First-principles data

r2SCAN meta-GGA gives Ag2Be2F7 (C2/m) an electron mass parallel to the b-axis of 2.1 m_e. r2SCAN+U predicts that monoclinic MgFe4(PO4)4 (Pm, no. 6) has an electron mass parallel to the b-axis of 25 m_e and an electron m* (∥ a) of 30 m_e. r2SCAN meta-GGA gives tetragonal Al2CrS4 (I-4, no. 82) an electron effective mass in the ab plane of 6.6 m_e and an electron effective mass me* along the c direction of 2.8 m_e. r2SCAN meta-GGA predicts that rhombohedral LiNpSeS (R3m, no. 160) has an electron effective mass in the ab plane of 0.25 m_e and an electron effective mass me* along the c direction of 0.62 m_e. r2SCAN+U predicts that orthorhombic TiVO4 (Cmmm, no. 65) has an electron m* (∥ a) of 0.75 m_e and an electron effective mass me* along the c direction of 1.5 m_e. r2SCAN meta-GGA predicts that monoclinic Ag3SF (P21/c, no. 14) has an electron effective mass along a direction 4° from [001] of 0.46 m_e, an electron mass parallel to the b-axis of 0.77 m_e and a CB effective mass me* at 4° from the a* direction of 1.1 m_e. r2SCAN+rVV10 predicts that Cs2PoBr4Cl2 (I4/mmm) has an electron effective mass in the ab plane of 0.43 m_e and an electron effective mass me* along the c direction of 0.75 m_e. r2SCAN+rVV10 predicts that triclinic C12H17Cl3N2Pd (P-1, no. 2) has an electron effective mass m* along a direction tilted 13° from the reciprocal axis b* of 6.4 m_e, a conduction-band effective mass at 15° from [10−1] of 18 m_e and a CB effective mass me* at 19° from the a* direction of 33 m_e. r2SCAN+rVV10 gives hexagonal CsCeS2 (P63/mmc, no. 194) an electron effective mass in the ab plane of 0.91 m_e and an electron effective mass me* along the c direction of 0.72 m_e. r2SCAN+U predicts that monoclinic Sr2CoPoO6 (P21/c, no. 14) has an electron mass parallel to the b-axis of 0.53 m_e, a me* at 10° from the ab-plane normal of 0.66 m_e and an electron mass 10° off the a-axis of 0.72 m_e. r2SCAN meta-GGA gives monoclinic Sc3Am(BO3)4 (C2, no. 5) an electron m* (∥ a) of 35 m_e. r2SCAN meta-GGA gives orthorhombic Pb4Hf2Sb2O13 (Imm2, no. 44) an electron mass parallel to the b-axis of 0.33 m_e, an electron effective mass me* along the c direction of 0.37 m_e and an electron m* (∥ a) of 0.41 m_e.